Relaxed structures from a DFT study of interstitial C near the interface of amorphous Al2O3 on amorphous InGaZn4O7

They can include metastable forms and reference structures, such as a clean host or a free molecule. Learned potentials proposed many of the starting structures, and made any amorphous part.

A periodic cell (Al52CGa11In11O155Zn44, charge +1, net moment 1 μB), relaxed in HSE06:
274
Lattice="11 0 0 0 11 0 0 0 25.5228" pbc="T T T"
Zn 3.5 4.373 0.049
O 5.473 3.88 0.173
O 8.549 7.781 0.154
Zn 0.501 1.357 0.284
Zn 5.068 8.651 0.334
Ga 6.652 0.564 0.36
Al 10.672 4.618 0.412
Zn 2.212 7.043 0.419
Zn 10.505 7.92 0.452
O 7.042 9.803 0.512
In 7.569 5.868 0.68
O 3.189 8.886 0.75
O 2.975 5.63 1.417
O 5.99 7.253 1.399
O 3.894 1.925 1.643
Zn 8.624 2.382 1.745
O 6.828 1.407 1.994
O 10.439 1.613 2.002
O 0.873 7.643 2.101
In 7.741 8.515 2.086
O 7.723 4.047 2.15
O 10.824 4.548 2.196
In 5.663 3.24 2.273
Zn 4.449 6.553 2.376
O 8.623 6.638 2.53
Zn 1.362 5.744 2.607
Zn 2.38 8.968 2.622
O 1.7 10.744 2.932
Zn 10.769 10.919 2.906
Ga 3.041 1.015 3.028
O 9.528 9.409 2.953
Zn 0.354 2.855 3.251
O 4.833 4.916 3.329
Zn 10.507 7.771 3.57
O 3.782 7.951 3.612
O 6.934 9.629 3.606
In 8.945 4.916 3.681
O 4.395 0.076 3.813
Zn 6.302 0.676 3.803
O 2.199 2.497 3.826
O 5.614 2.568 4.334
Zn 5.28 8.97 4.44
O 1.946 5.513 4.475
Ga 8.615 10.038 4.593
O 10.192 3.441 4.749
In 3.406 3.92 4.693
O 10.264 0.167 4.85
Zn 5.75 5.745 4.845
O 0.905 8.418 4.897
O 9.976 6.351 5.023
Zn 2.597 7.376 5.089
O 7.653 0.462 5.327
O 7.58 5.084 5.315
Zn 0.916 10.318 5.446
O 6.315 7.414 5.555
Zn 4.251 0.517 5.697
In 0.38 4.871 5.775
O 8.903 8.651 5.761
Ga 8.084 6.915 5.929
Zn 9.418 1.578 5.955
O 4.663 4.651 6.103
O 2.417 0.263 6.236
In 6.457 3.239 6.188
O 5.06 9.783 6.189
In 10.698 7.933 6.633
O 1.832 3.631 6.686
O 3.249 7.762 6.86
Zn 6.615 10.848 6.895
O 5.358 1.494 7.004
Zn 1.541 1.709 7.064
O 8.184 2.465 7.161
Zn 5.337 8.183 7.248
O 0.721 9.517 7.448
O 0.564 6.184 7.451
Zn 2.816 9.623 7.452
O 10.72 1.502 7.612
O 8.756 6.967 7.73
Zn 4.708 5.146 7.989
O 6.273 4.068 8.201
Zn 2.341 6.815 8.248
O 6.753 9.667 8.423
Ga 1.993 3.868 8.55
O 5.625 6.789 8.536
Zn 4.252 1.211 8.578
Zn 9.718 2.878 8.565
Zn 0.049 10.861 8.667
Zn 7.01 2.398 8.822
O 2.578 2.152 8.914
Zn 7.327 5.649 8.854
O 3.851 10.331 8.941
Zn 10.27 5.734 8.999
O 3.139 5.153 9.131
In 8.31 8.554 9.158
O 0.42 4.03 9.444
O 8.807 4.485 9.351
O 9.521 10.142 9.702
O 5.702 1.418 9.935
O 2.362 7.766 9.865
O 8.58 2.057 10.09
Zn 5.704 10.261 10.09
O 10.477 7.138 10.298
O 1.183 10.976 10.267
O 7.555 7.105 10.418
Zn 5.542 7.291 10.404
In 2.861 9.627 10.704
Ga 8.583 0.385 10.832
In 2.159 1.7 10.989
Ga 8.441 3.685 11.124
Ga 1.116 7.274 11.088
Zn 3.492 5.109 11.239
O 4.774 8.855 11.246
O 7.204 10.364 11.347
Ga 5.42 2.472 11.403
O 6.621 3.894 11.362
Zn 0.427 4.404 11.411
Zn 10.798 9.973 11.418
O 3.723 3.188 11.527
Zn 9.003 6.962 11.734
O 3.496 0.326 11.825
O 9.617 4.938 11.854
O 4.963 6.149 11.944
O 1.732 5.775 12.066
O 1.219 8.823 12.067
O 9.8 0.427 12.187
O 0.744 2.656 12.17
O 9.427 8.649 12.668
Zn 6.481 5.299 12.78
O 8.472 2.635 12.898
Zn 4.737 7.852 12.977
Zn 7.764 9.579 13.021
O 5.644 1.622 13.137
Ga 10.2 1.976 13.137
Al 4.126 0.533 13.427
O 8.009 6.231 13.618
Zn 0.041 8.572 13.712
Zn 9.678 5.287 13.805
O 3.025 7.53 13.897
Al 2.031 6.068 14.035
Ga 7.125 2.415 14.118
Zn 4.317 3.25 14.058
O 6.345 8.31 14.106
Zn 1.579 2.686 14.153
O 2.741 4.429 14.244
O 3.199 1.659 14.298
O 6.191 4.059 14.336
O 0.254 6.659 14.257
O 4.233 9.98 14.338
O 0.203 1.251 14.441
O 10.544 3.732 14.392
O 7.224 10.615 14.613
O 1.253 9.625 14.865
Al 7.571 7.305 14.973
Al 2.869 8.917 14.957
Al 5.796 9.743 15.238
Al 0.383 0.002 15.575
O 7.799 1.868 15.772
O 9.028 7.827 15.846
Al 8.137 0.163 15.98
O 4.37 5.682 16.019
O 1.861 6 16.023
O 9.73 10.419 15.975
Al 10.759 3.766 16.106
Al 2.988 4.419 16.146
Al 5.902 4.75 16.053
Al 0.222 6.681 16.075
O 4.598 3.234 16.157
O 1.497 3.265 16.266
O 6.859 6.344 16.252
O 5.321 0.157 16.546
O 10.101 5.411 16.586
O 3.193 8.397 16.602
O 6.327 8.868 16.693
O 7.394 4.128 16.969
Al 9.743 8.946 16.957
O 0.925 0.536 17.079
Al 4.843 1.777 17.115
O 0.338 8.167 17.07
O 9.863 2.846 17.237
Al 3.503 6.48 17.394
Al 1.621 2.007 17.525
Al 7.959 2.52 17.52
Al 8.508 5.385 17.501
O 7.721 10.97 17.717
Al 6.404 7.44 17.798
Al 1.927 8.628 17.828
O 3.284 1.548 17.949
O 3.106 4.696 17.94
Al 6.055 10.22 17.939
O 6.165 2.329 18.219
O 5.012 6.542 18.452
O 7.755 6.58 18.588
O 2.411 7.165 18.627
O 9.476 9.385 18.655
O 2.22 10.005 18.845
O 1.113 2.94 18.934
O 8.79 1.857 19.076
Al 10.189 3.06 19.062
O 9.152 4.553 19.058
O 5.936 8.82 19.069
Al 8.925 0.087 19.21
Al 3.292 0.345 19.243
O 5.057 0.147 19.289
Al 2.52 4.175 19.474
Al 5.785 3.048 19.767
O 6.468 4.655 20.09
O 1.148 5.27 20.089
Al 8.19 5.586 20.137
Al 5.198 5.885 20.075
O 0.713 8.378 20.14
Al 9.985 8.464 20.052
O 10.662 0.21 20.223
O 4.018 3.013 20.183
Al 1.999 6.954 20.329
Al 1.158 10.118 20.401
O 9.323 6.954 20.471
Al 5.003 8.578 20.546
O 7.733 10.66 20.508
O 3.581 5.514 20.645
Al 6.084 0.214 20.747
O 2.385 0.428 20.769
O 10.51 3.028 20.895
O 3.282 8.297 20.966
O 6.33 1.984 21.082
O 5.839 7.12 21.188
Al 0.564 4.317 21.408
Al 10.696 1.414 21.59
O 9.533 9.143 21.638
O 5.241 9.943 21.617
Al 3.833 2.773 21.955
O 2.215 3.696 22.034
O 8.444 5.462 22.042
O 1.835 6.619 22.138
O 9.068 1.171 22.232
Al 9.032 7.24 22.193
Al 8.397 10.438 22.205
O 0.94 10.045 22.348
Al 7.469 1.875 22.446
Al 3.297 5.401 22.523
Al 2.294 0.324 22.563
O 3.937 1.167 22.662
Al 2.959 8.092 22.741
O 4.697 4.099 22.816
O 6.797 0.297 22.941
O 0.982 1.633 22.889
O 10.854 4.653 23.018
O 7.634 7.892 22.995
Al 5.972 7.212 23.077
O 4.207 6.862 23.166
O 10.445 7.429 23.256
Al 10.611 9.258 23.343
Al 5.043 10.574 23.329
O 7.507 3.325 23.427
Al 8.981 4.516 23.392
O 3.243 9.869 23.462
Al 0.852 6.354 23.685
Al 1.526 3.311 23.804
O 8.96 9.915 23.835
Al 5.996 4.223 24.032
O 2.266 5.098 24.059
O 5.762 8.884 24.062
O 6.524 5.871 24.219
O 1.942 7.869 24.214
Al 7.692 8.89 24.522
O 3.01 2.747 24.633
O 9.507 1.167 24.838
O 5.028 0.473 25.009
Al 2.09 9.597 24.986
O 0.277 9.507 25.055
O 9.066 4.728 25.154
O 0.466 3.219 25.252
O 2.126 0.36 25.429
C 8.52 1.452 25.395
O 0.336 6.164 25.439
Al 3.575 1.382 25.514

A periodic cell (Al52CGa11In11O155Zn44, charge +1, net moment 1 μB), relaxed in HSE06:
274
Lattice="11 0 0 0 11 0 0 0 25.5228" pbc="T T T"
Zn 3.518 4.381 0.049
O 8.54 7.798 0.141
O 5.51 3.937 0.171
Zn 0.512 1.372 0.296
Zn 5.052 8.626 0.325
Ga 6.559 0.508 0.385
Al 10.643 4.617 0.402
Zn 2.21 7.02 0.392
Zn 10.494 7.924 0.444
O 6.97 9.754 0.529
In 7.54 5.864 0.649
O 3.173 8.868 0.735
O 2.973 5.625 1.417
O 5.971 7.232 1.388
O 3.968 1.883 1.631
Zn 8.699 2.25 1.82
O 6.919 1.362 1.972
O 10.494 1.553 2.012
O 7.797 3.941 2.127
O 0.874 7.635 2.105
In 7.738 8.485 2.085
O 10.827 4.524 2.186
In 5.732 3.223 2.262
Zn 4.452 6.527 2.378
O 8.546 6.576 2.491
Zn 1.354 5.734 2.592
Zn 2.407 8.939 2.611
O 9.547 9.368 2.948
O 1.751 10.72 2.94
Zn 10.823 10.854 2.909
Ga 3.089 0.996 3.021
Zn 0.385 2.837 3.251
O 4.855 4.883 3.319
Zn 10.551 7.767 3.597
O 3.803 7.934 3.615
O 6.961 9.616 3.609
In 8.955 4.882 3.652
O 4.442 0.071 3.82
Zn 6.351 0.664 3.818
O 2.239 2.486 3.796
O 5.724 2.547 4.307
Zn 5.307 8.951 4.441
O 1.951 5.508 4.463
Ga 8.644 10.013 4.59
O 10.216 3.415 4.74
In 3.403 3.928 4.682
O 10.291 0.142 4.84
Zn 5.776 5.72 4.832
O 0.928 8.407 4.921
O 9.988 6.332 4.983
Zn 2.617 7.367 5.092
O 7.695 0.433 5.345
O 7.607 5.063 5.305
O 6.335 7.39 5.549
Zn 0.938 10.307 5.464
Zn 4.273 0.491 5.704
In 0.384 4.861 5.765
O 8.928 8.625 5.754
Ga 8.106 6.891 5.918
Zn 9.442 1.555 5.958
O 4.683 4.623 6.086
O 2.44 0.252 6.243
In 6.491 3.221 6.179
O 5.089 9.762 6.189
O 1.844 3.625 6.675
In 10.711 7.926 6.652
O 3.267 7.753 6.862
Zn 6.639 10.831 6.903
O 5.381 1.48 6.997
Zn 1.565 1.7 7.069
O 8.209 2.45 7.164
Zn 5.361 8.166 7.248
O 0.574 6.169 7.443
O 0.735 9.512 7.459
Zn 2.83 9.608 7.466
O 10.74 1.494 7.608
O 8.777 6.955 7.723
Zn 4.721 5.127 7.975
O 6.29 4.057 8.186
Zn 2.356 6.803 8.246
O 6.768 9.647 8.427
Ga 2.001 3.864 8.542
O 5.633 6.77 8.535
Zn 4.268 1.21 8.574
Zn 9.732 2.87 8.566
Zn 0.06 10.86 8.673
Zn 7.026 2.392 8.822
O 2.59 2.149 8.906
Zn 7.333 5.639 8.857
O 3.865 10.329 8.943
Zn 10.276 5.726 8.999
O 3.152 5.147 9.119
In 8.332 8.543 9.168
O 0.429 4.026 9.439
O 8.814 4.479 9.351
O 9.53 10.142 9.704
O 5.713 1.419 9.932
O 2.357 7.771 9.854
O 8.592 2.055 10.092
Zn 5.712 10.253 10.089
O 10.473 7.143 10.287
O 1.193 10.979 10.271
O 7.56 7.095 10.417
Zn 5.548 7.284 10.403
In 2.868 9.626 10.707
Ga 8.588 0.383 10.834
In 2.168 1.703 10.991
Ga 8.446 3.685 11.126
Ga 1.113 7.277 11.08
Zn 3.493 5.112 11.242
O 4.779 8.848 11.243
O 7.209 10.361 11.346
Ga 5.424 2.476 11.399
O 6.625 3.898 11.356
Zn 0.433 4.405 11.412
Zn 10.805 9.981 11.424
O 3.725 3.19 11.51
Zn 9.003 6.962 11.741
O 3.507 0.326 11.821
O 9.622 4.941 11.854
O 4.965 6.15 11.946
O 1.733 5.78 12.058
O 1.222 8.823 12.062
O 9.801 0.429 12.191
O 0.744 2.656 12.168
O 9.429 8.654 12.665
Zn 6.483 5.299 12.782
O 8.472 2.64 12.897
Zn 4.744 7.856 12.981
Zn 7.764 9.585 13.027
O 5.646 1.63 13.132
Ga 10.2 1.98 13.14
Al 4.131 0.538 13.425
O 8.009 6.237 13.617
Zn 0.042 8.575 13.711
Zn 9.678 5.291 13.809
O 3.028 7.536 13.897
Al 2.032 6.074 14.044
Ga 7.123 2.422 14.118
Zn 4.316 3.254 14.071
O 6.352 8.328 14.103
Zn 1.575 2.69 14.157
O 2.733 4.43 14.244
O 3.196 1.666 14.285
O 6.186 4.064 14.337
O 0.254 6.663 14.254
O 4.237 9.989 14.341
O 0.2 1.256 14.445
O 10.543 3.736 14.398
O 7.218 10.641 14.608
O 1.255 9.633 14.857
Al 7.569 7.313 14.974
Al 2.87 8.925 14.956
Al 5.8 9.761 15.247
Al 0.379 0.003 15.574
O 7.801 1.886 15.77
O 9.037 7.818 15.843
Al 8.135 0.179 15.976
O 4.353 5.68 16.017
O 1.854 6.007 16.023
O 9.722 10.421 15.963
Al 10.759 3.771 16.113
Al 5.896 4.763 16.055
Al 0.215 6.695 16.074
O 4.593 3.236 16.161
Al 2.981 4.416 16.15
O 6.82 6.366 16.236
O 1.494 3.26 16.272
O 5.316 0.17 16.56
O 10.106 5.418 16.593
O 3.191 8.405 16.601
O 6.362 8.896 16.693
O 7.399 4.149 16.964
Al 9.735 8.953 16.952
O 0.92 0.531 17.082
Al 4.842 1.791 17.137
O 0.337 8.187 17.064
O 9.857 2.861 17.248
Al 3.482 6.482 17.389
Al 1.615 2.003 17.537
Al 7.95 2.533 17.525
Al 8.522 5.386 17.517
O 7.719 0.006 17.713
Al 6.384 7.45 17.784
Al 1.926 8.646 17.828
O 3.09 4.7 17.942
O 3.28 1.555 17.962
Al 6.059 10.247 17.958
O 6.167 2.357 18.228
O 4.994 6.543 18.445
O 7.74 6.59 18.572
O 2.387 7.171 18.619
O 9.465 9.409 18.643
O 1.103 2.941 18.943
O 2.24 10.015 18.855
O 5.885 8.824 19.044
O 8.778 1.88 19.086
Al 10.18 3.073 19.076
O 9.154 4.577 19.076
Al 8.907 0.11 19.205
O 5.079 0.186 19.318
Al 3.311 0.362 19.266
Al 2.511 4.179 19.477
Al 5.805 3.042 19.8
O 6.462 4.67 20.095
O 1.128 5.271 20.084
Al 8.172 5.618 20.135
Al 5.178 5.881 20.066
O 0.692 8.401 20.132
Al 9.967 8.509 20.053
O 10.647 0.219 20.22
O 4.022 3.016 20.189
Al 1.963 6.959 20.319
Al 1.151 10.136 20.392
O 9.288 7.006 20.458
Al 4.942 8.573 20.51
O 7.72 10.639 20.483
O 3.559 5.509 20.642
Al 6.083 0.217 20.825
O 2.367 0.449 20.773
O 10.498 3.031 20.91
O 3.228 8.28 20.953
O 6.338 2.005 21.133
O 5.805 7.135 21.169
Al 0.551 4.325 21.413
Al 10.672 1.413 21.602
O 5.135 9.927 21.584
O 9.533 9.167 21.664
Al 3.827 2.779 21.952
O 2.197 3.696 22.043
O 8.432 5.521 22.032
O 1.795 6.614 22.134
O 9.05 1.156 22.247
Al 9.014 7.28 22.185
Al 8.364 10.431 22.186
O 0.909 10.072 22.349
Al 3.269 5.409 22.52
Al 2.265 0.338 22.564
Al 7.454 1.857 22.558
O 3.903 1.179 22.679
Al 2.915 8.092 22.729
O 6.717 0.222 22.799
O 4.659 4.117 22.827
O 0.955 1.64 22.915
O 10.829 4.69 23.011
Al 5.943 7.256 23.046
O 7.611 7.965 22.964
O 4.175 6.878 23.152
O 10.41 7.46 23.276
Al 4.985 10.533 23.306
O 7.464 3.43 23.355
Al 8.959 4.558 23.369
Al 10.581 9.296 23.353
O 3.196 9.865 23.454
Al 0.811 6.358 23.68
Al 1.524 3.315 23.813
O 8.92 10.002 23.869
Al 5.981 4.284 24.003
O 5.723 8.888 24.045
O 2.247 5.104 24.067
O 6.501 5.932 24.19
O 1.9 7.874 24.208
Al 7.668 8.908 24.522
O 2.996 2.755 24.67
C 8.037 1.381 24.783
O 4.972 0.42 24.987
Al 2.067 9.594 24.985
O 9.046 4.759 25.131
O 0.251 9.534 25.062
O 0.443 3.215 25.244
O 9.057 1.755 25.267
O 2.111 0.356 25.443
O 0.318 6.165 25.444
Al 3.564 1.366 25.508

A periodic cell (Al52CGa11In11O155Zn44), relaxed in HSE06:
274
Lattice="11 0 0 0 11 0 0 0 25.5228" pbc="T T T"
Zn 3.485 4.345 0.055
Ga 6.764 0.617 0.231
Zn 0.408 1.351 0.235
O 5.454 3.879 0.172
O 8.538 7.778 0.162
Al 10.668 4.621 0.414
Zn 2.227 7.04 0.414
Zn 10.497 7.901 0.444
Zn 5.1 8.766 0.388
O 6.973 9.787 0.522
In 7.553 5.882 0.688
O 3.188 8.895 0.757
O 2.979 5.623 1.415
O 6.011 7.261 1.417
O 3.842 1.929 1.644
Zn 8.628 2.521 1.598
O 6.793 1.432 1.961
O 10.53 1.648 2.042
O 0.886 7.641 2.088
In 7.752 8.547 2.087
O 7.696 4.146 2.159
O 10.816 4.574 2.203
In 5.662 3.219 2.257
Zn 4.463 6.55 2.356
Zn 1.371 5.747 2.607
O 8.726 6.718 2.589
Zn 2.374 8.952 2.625
Zn 10.748 10.966 2.895
Ga 3.04 1.008 3.043
O 9.534 9.446 2.964
O 1.702 10.71 3.084
Zn 0.383 2.869 3.266
O 4.859 4.918 3.316
Zn 10.472 7.755 3.52
O 3.799 7.943 3.607
O 6.95 9.625 3.633
Zn 6.336 0.66 3.725
In 8.972 4.935 3.682
O 4.42 0.063 3.793
O 2.219 2.485 3.872
O 5.548 2.564 4.357
Zn 5.272 8.997 4.431
O 1.966 5.501 4.472
Ga 8.642 10.051 4.614
In 3.458 3.909 4.673
O 10.216 3.469 4.765
Zn 5.773 5.765 4.826
O 10.289 0.166 4.88
O 0.927 8.407 4.852
O 9.973 6.369 5.076
Zn 2.617 7.354 5.078
O 7.657 0.482 5.313
O 7.59 5.075 5.307
Zn 1.037 10.344 5.276
O 6.351 7.422 5.561
Zn 4.304 0.574 5.665
In 0.404 4.889 5.788
O 8.915 8.682 5.818
Ga 8.122 6.915 5.935
Zn 9.438 1.584 5.952
O 4.68 4.683 6.097
O 2.463 0.294 6.211
In 6.472 3.256 6.175
O 5.043 9.794 6.194
In 10.754 7.983 6.591
O 1.837 3.639 6.707
O 3.27 7.75 6.848
Zn 6.626 10.847 6.873
O 5.39 1.505 7.024
Zn 1.539 1.713 7.027
O 8.2 2.478 7.153
Zn 5.355 8.174 7.226
O 0.795 9.52 7.446
Zn 2.867 9.641 7.399
O 0.576 6.221 7.454
O 10.735 1.512 7.625
O 8.735 6.938 7.752
Zn 4.714 5.156 7.981
O 6.281 4.074 8.199
Zn 2.352 6.832 8.248
O 6.763 9.68 8.414
O 5.626 6.798 8.54
Zn 4.251 1.21 8.57
Zn 9.719 2.886 8.559
Ga 2 3.865 8.56
Zn 0.078 10.85 8.64
Zn 7.003 2.389 8.799
Zn 7.337 5.655 8.835
O 2.585 2.152 8.929
O 3.865 10.329 8.937
Zn 10.271 5.752 8.979
O 3.151 5.152 9.137
In 8.314 8.552 9.133
O 0.426 4.048 9.447
O 8.815 4.49 9.357
O 9.534 10.135 9.683
O 5.701 1.421 9.936
O 2.391 7.744 9.888
O 8.575 2.056 10.082
Zn 5.709 10.262 10.077
O 10.489 7.131 10.31
O 1.19 10.97 10.265
O 7.56 7.119 10.421
Zn 5.549 7.297 10.405
In 2.866 9.626 10.688
Ga 8.59 0.378 10.808
In 2.161 1.697 10.992
Ga 8.44 3.686 11.113
Ga 1.127 7.266 11.096
Zn 3.497 5.112 11.226
O 4.78 8.861 11.25
O 7.208 10.369 11.339
Ga 5.423 2.471 11.403
O 6.623 3.892 11.37
Zn 0.422 4.408 11.407
Zn 10.802 9.964 11.398
O 3.729 3.191 11.551
Zn 9.006 6.964 11.729
O 3.494 0.322 11.826
O 9.612 4.934 11.861
O 4.965 6.151 11.946
O 1.735 5.768 12.077
O 1.219 8.822 12.067
O 9.804 0.421 12.168
O 0.74 2.655 12.168
O 9.422 8.649 12.672
Zn 6.482 5.299 12.781
O 8.472 2.63 12.901
Zn 4.734 7.855 12.975
Zn 7.757 9.582 13.014
O 5.642 1.617 13.14
Ga 10.197 1.965 13.124
Al 4.122 0.53 13.428
O 8.005 6.229 13.624
Zn 0.039 8.573 13.706
Zn 9.673 5.284 13.808
O 3.024 7.527 13.901
Zn 4.307 3.249 14.044
Al 2.028 6.063 14.037
Ga 7.122 2.413 14.118
O 6.342 8.315 14.106
Zn 1.568 2.684 14.153
O 2.733 4.422 14.249
O 3.189 1.656 14.293
O 6.185 4.055 14.335
O 0.252 6.66 14.259
O 4.23 9.98 14.345
O 0.19 1.246 14.439
O 10.55 3.736 14.4
O 7.218 10.619 14.613
O 1.251 9.625 14.862
Al 7.563 7.305 14.976
Al 2.865 8.915 14.959
Al 5.794 9.744 15.247
Al 0.376 10.998 15.572
O 7.794 1.867 15.774
O 9.023 7.817 15.849
Al 8.13 0.161 15.982
O 4.357 5.67 16.019
O 1.854 5.993 16.027
O 9.723 10.414 15.971
Al 10.761 3.765 16.113
Al 2.984 4.404 16.148
Al 5.896 4.748 16.051
Al 0.218 6.681 16.075
O 4.592 3.224 16.154
O 6.831 6.349 16.243
O 1.495 3.252 16.27
O 5.316 0.152 16.56
O 10.103 5.41 16.596
O 3.186 8.393 16.603
O 6.337 8.873 16.697
O 7.395 4.132 16.963
Al 9.735 8.942 16.956
O 0.919 0.529 17.075
Al 4.839 1.775 17.123
O 0.334 8.169 17.067
O 9.858 2.847 17.241
Al 3.49 6.466 17.395
Al 1.62 1.996 17.533
Al 7.953 2.52 17.523
Al 8.515 5.374 17.515
O 7.718 10.972 17.718
Al 6.392 7.434 17.794
Al 1.923 8.625 17.834
O 3.095 4.683 17.942
O 3.282 1.537 17.957
Al 6.055 10.224 17.959
O 6.162 2.335 18.218
O 5.002 6.527 18.444
O 7.747 6.575 18.582
O 2.398 7.155 18.624
O 9.465 9.38 18.651
O 2.223 10.002 18.847
O 1.107 2.93 18.938
O 8.781 1.855 19.074
Al 10.184 3.051 19.072
O 9.145 4.546 19.066
O 5.908 8.807 19.06
Al 8.913 0.085 19.218
O 5.066 0.155 19.318
Al 3.299 0.34 19.261
Al 2.517 4.168 19.484
Al 5.786 3.036 19.777
Al 9.972 8.459 20.049
O 6.461 4.651 20.082
O 1.134 5.261 20.086
Al 8.177 5.58 20.144
Al 5.188 5.875 20.071
O 0.701 8.377 20.128
O 10.646 0.208 20.216
O 4.017 3.003 20.184
Al 1.984 6.946 20.328
Al 1.142 10.117 20.4
O 9.312 6.947 20.467
Al 4.983 8.565 20.544
O 7.716 10.643 20.498
O 3.568 5.501 20.635
Al 6.078 0.213 20.811
O 2.366 0.423 20.768
O 10.504 3.016 20.9
O 3.26 8.28 20.959
O 6.343 1.996 21.095
O 5.826 7.11 21.179
Al 0.554 4.311 21.413
Al 10.685 1.401 21.604
O 9.517 9.134 21.63
O 5.203 9.918 21.62
Al 3.83 2.765 21.96
O 2.211 3.692 22.026
O 8.432 5.457 22.036
O 1.821 6.608 22.134
O 9.055 1.153 22.234
Al 9.02 7.237 22.192
Al 8.381 10.425 22.199
O 0.906 10.057 22.342
Al 7.469 1.87 22.481
Al 3.288 5.389 22.519
Al 2.28 0.32 22.565
O 3.933 1.151 22.639
Al 2.948 8.081 22.739
O 4.694 4.095 22.808
O 6.761 0.275 22.872
O 0.98 1.635 22.887
O 10.838 4.665 23.009
O 7.617 7.869 22.997
O 4.194 6.849 23.148
Al 5.954 7.205 23.082
O 10.437 7.426 23.25
Al 5.016 10.551 23.341
O 7.503 3.338 23.431
Al 8.97 4.525 23.398
Al 10.586 9.257 23.352
O 3.213 9.861 23.453
Al 0.843 6.346 23.685
Al 1.535 3.3 23.811
O 8.919 9.881 23.822
Al 5.985 4.219 24.037
O 2.266 5.085 24.054
O 5.739 8.867 24.055
O 6.503 5.868 24.224
O 1.942 7.858 24.213
Al 7.657 8.875 24.529
O 3.026 2.722 24.61
O 9.586 1.05 24.888
O 5.011 0.433 25.009
O 0.265 9.479 25.049
Al 2.075 9.594 24.99
O 9.065 4.78 25.15
O 0.485 3.248 25.25
O 2.095 0.352 25.435
O 0.344 6.163 25.438
Al 3.564 1.351 25.519
C 8.613 1.488 25.466
